Sc4IrNiCu2 [R-3m] was studied in r2SCAN, where its lattice parameter a equals 4.535 Å and its cell length c equals 22.23 Å. BaCu2Si [No. 166] was studied in r2SCAN, where its lattice parameter a equals 4.168 Å and its cell length c equals 16.93 Å. A substitutional Ti impurity at the vanadium site (Ti_{V}) in CaVO2 [No. 12] (1 in 8) was studied in PBEsol, where its lattice parameter a equals 5.420 Å, its length of lattice vector b equals 3.204 Å, its cell length c equals 5.407 Å, its avg. dopant–NN distance (6 neighbors) equals 2.145 Å and its ΔV_atom/V_atom equals 0.130 %. Within r2SCAN, Ca2PdAu [Fm-3m] is found to have a lattice parameter a of 7.117 Å, a crystallographic density D_x of 7.068 g/cm³, an average nearest-neighbor distance of 3.082 Å and a minimum distance between any two atoms of 3.082 Å.